Simulation summary

r²SCAN run on CsNa2Bi (space group Fm-3m) (remark: without LO-TO splitting) finished: top optical phonon = 125 cm⁻¹
HSE run on CdP2 (space group Pna21), +2% biaxial strain in the (100) plane, other dimensions held finished: mean distance to the nearest neighbour = 2.319 Å, shortest distance from Cd to its first shell of neighbours = 2.598 Å, longest distance from Cd to its first shell of neighbours = 2.663 Å